Simulation summary

r2SCAN+rVV10 and r2SCAN run on Al2 Se3 (Cc) finished: largest longitudinal piezoelectric stress constant = 0.22 C m⁻², maximum longitudinal piezoelectric strain coefficient = 3.4 pC/N, maximum shear piezoelectric coefficient d = 5.4 pC/N, magnitude of the piezoelectric charge constant under hydrostatic pressure = 0.3 pC/N, effective g_33 along the optimum direction = 48.8 mV m/N, highest thickness coupling coefficient k_t² = 0.9 %
r2SCAN+rVV10 and r2SCAN run on W3MoSe4S4 (P-6m2) finished: largest longitudinal piezoelectric stress constant = 0.04 C m⁻², maximum longitudinal piezoelectric strain coefficient = 0.2 pC/N, maximum shear piezoelectric coefficient d = 0.5 pC/N, magnitude of the piezoelectric charge constant under hydrostatic pressure = 0.0 pC/N, effective g_33 along the optimum direction = 1.9 mV m/N, highest thickness coupling coefficient k_t² = 0.0 %